Computed values

compound, space group, case, method, remark, result, measured
MgBeGe2As4, I-4, at the lattice parameters of MgBeSn2As4, PBEsol, -, lowest ω_opt(Γ) (< 0 if imaginary) 86.47 cm⁻¹, -
ZrNiCu, I4mm, at the lattice parameters of TiNiCu, AM05+SOC, -, density of states within about 0.2 eV of the Fermi energy 0.485 states/eV per atom, -
Ba2SrS3, P-3m1, -, LDA, -, bulk modulus K 53 GPa, -
AlPOSe3, P1, -, PBEsol, -, heat of formation -0.84 eV/atom, -
GdCuO2, P63/mmc, (0001) plane strained biaxially by -3%, HSE06, -, magnetic moment per atom 1.75 Bohr magnetons per atom, -
Li2BaSnO4, I-42m, -, MACE-MPA-0 (machine-learned potential), -, bulk modulus K 67 GPa, -
Cs2GeCl5Br, I4mm, -, PBEsol+D3, -, heat of formation -1.87 eV/atom, -
ZnSe, P3m1, on the lattice of ZnS, PBEsol+D3, -, calculated band-gap energy 1.84 eV, "unstrained ZnSe (zincblende, F-43m): band gap 2.67 eV"
NaAgF6, R-3m, at 1.5 GPa, PBEsol, without LO-TO splitting, ω_max(Γ) 621 cm⁻¹, -
Hf2CrPd, Fm-3m, -, PBEsol, -, ρ 12.87 g/cm^3; average distance from each atom to its closest neighbor 2.784 Å; a-axis length 6.431 Å; mean bond length between the Cr site and its 8 nearest neighbours 2.784 Å, -
titanium orthosilicate, P2/c, -, LDA, -, direction-averaged hole mass m_h (harmonic mean) 1.653 m₀, -
Y4Si3Ge, Cm, -, PBEsol, -, heat of formation -0.94 eV/atom, -
RhPt, Pm-3m, -, LDA+SOC, -, density of states within about 0.2 eV of the Fermi energy 1.775 states/eV per atom; ⟨v_F⟩ 2.832 10⁵ m/s, -
TeBr3, Cm, -, r²SCAN+D4, -, mean atomic volume 34.6 A^3/atom, -
Pt3Si, C2/m, -, PBEsol, doubtful, electron-phonon coupling parameter 0.118; electron mean free path λ (300 K) 16.08 nm, -
GeSiS4, I-4, -, TASK, -, calculated minimum vertical band gap 3.449 eV, -